Computed values

Q: What does r2SCAN give for Hf substituting for Nb (3-fold site) in Nb4GaC3 (P63/mmc) (4.17% Hf)?
A: The density of states within about 0.4 eV of the Fermi level is 0.273 states/eV per atom.

Task: estimate the r²SCAN+SOC result for a neutral Mo-on-W antisite defect (site 2 of 3) in W7Mo5 (No. 65) (supercell of 24 atoms).
Answer: density of states within about 0.4 eV of the Fermi level 0.505 states/eV per atom

Q: What does HSE12s give for the neutral Al vacancy (site 2 of 2) in LaAg6Al6 (No. 12) (supercell of 26 atoms)?
A: The density of states within about 0.4 eV of the Fermi level is 0.289 states/eV per atom.

Task: estimate the r²SCAN+D3(BJ)-ATM result for NbMo7 (R-3m).
Answer: density of states within about 0.4 eV of the Fermi level 0.508 states/eV per atom

Q: What does HSE12 give for Co2AlSi2 (No. 164)?
A: The density of states within about 0.4 eV of the Fermi level is 0.221 states/eV per atom.

Q: What does HSE06 give for a La-on-Y substitution in YTaN2 (No. 166) (substitution level 1/7)?
A: The density of states within about 0.4 eV of the Fermi level is 0.282 states/eV per atom.

Task: estimate the optB86b-vdW result for a Co-on-Pt substitution in Fe5Pt2PdNi2 (No. 123) (doped with 25% cobalt).
Answer: density of states within about 0.4 eV of the Fermi level 0.931 states/eV per atom, spin polarisation near the Fermi level -53.43 %, net spin moment of the cell 33.32 μB and largest spin moment on one atom 2.784 μB

Task: estimate the HISS result for Au5Sn (R32).
Answer: density of states within about 0.4 eV of the Fermi level 0.230 states/eV per atom

Q: What does PBEsol give for a Ti-on-Sc substitution in ScZnGaAl (No. 47) (substitution level 1/8)?
A: The density of states within about 0.4 eV of the Fermi level is 0.318 states/eV per atom.

Q: What does BEEF-vdW give for a neutral Zn-on-Cu antisite defect (site 2 of 2) in Cu6ZnAl (No. 187) (supercell of 24 atoms)?
A: The density of states within about 0.4 eV of the Fermi level is 0.295 states/eV per atom.

Q: What does PBEsol give for the neutral Zn vacancy (next to 8 Hf, 2 Mn and 4 Zn) in Hf6MnZn5 (No. 71) (supercell of 24 atoms)?
A: The density of states within about 0.4 eV of the Fermi level is 0.637 states/eV per atom.

Task: estimate the r2SCAN result for a Mn-on-Ru substitution in B2 TiRu (substitution level 1/16) (remark: doubtful: the average over energy may be far from the value at the Fermi level itself, and can even change the other way).
Answer: density of states within about 0.4 eV of the Fermi level 0.240 states/eV per atom

Task: estimate the PBEsol result for a Ga-on-Ge substitution (site 2 of 2) in Sr2AuGe3 (No. 69) (substitution level 1/12).
Answer: density of states within about 0.4 eV of the Fermi level 0.310 states/eV per atom

Q: What does r2SCAN give for a Na-on-Pt substitution in Cu3Au-type PtCu3 (substitution level 1/8)?
A: The density of states within about 0.4 eV of the Fermi level is 0.360 states/eV per atom.

Task: estimate the r2SCAN result for CsRb3Hg4 (No. 1).
Answer: density of states within about 0.4 eV of the Fermi level 0.598 states/eV per atom and energy of mixing from CsHg and RbHg in the P-1 structure 2.473 meV/atom

Q: What does LDA give for Fe substituting for Cu in SrCuGe (P-6m2) (1 in 8) (remark: doubtful)?
A: The density of states within about 0.4 eV of the Fermi level is 0.622 states/eV per atom.

Task: estimate the HSE06 result for a neutral Bi-on-As antisite defect in Y3As2Bi (No. 164) (supercell of 24 atoms).
Answer: density of states within about 0.4 eV of the Fermi level 0.131 states/eV per atom

Task: estimate the r2SCAN result for the neutral Pt vacancy (next to 5 Mg and 3 Zr) in Mg2ZrPt3 (No. 164) (supercell of 36 atoms).
Answer: density of states within about 0.4 eV of the Fermi level 0.452 states/eV per atom

Q: What does AM05 give for Ti4C3Ge (P63/mmc)?
A: The density of states within about 0.4 eV of the Fermi level is 0.280 states/eV per atom.

Q: What does HISS give for a neutral Si-on-Ge antisite defect in YIr6Ge3Si (No. 187) (supercell of 33 atoms)?
A: The density of states within about 0.4 eV of the Fermi level is 0.208 states/eV per atom.

Q: What does r2SCAN give for UCoAs2 (No. 129)?
A: The density of states within about 0.4 eV of the Fermi level is 0.921 states/eV per atom, the spin polarisation near the Fermi level is 42.71 % and the largest spin moment on one atom is 1.681 μB.

Q: What does rVV10 give for neutral interstitial P in NiHfP2 (No. 129) (supercell of 32 atoms) (remark: doubtful: the average over energy may be far from the value at the Fermi level itself, and can even change the other way)?
A: The density of states within about 0.4 eV of the Fermi level is 0.404 states/eV per atom.

Task: estimate the PBEsol result for the neutral Zr vacancy (site 3 of 3) in Hf2Zr5C7 (No. 166) (supercell of 42 atoms).
Answer: density of states within about 0.4 eV of the Fermi level 0.279 states/eV per atom

Task: estimate the optB88-vdW result for La4BiAs2Se (No. 10).
Answer: density of states within about 0.4 eV of the Fermi level 0.300 states/eV per atom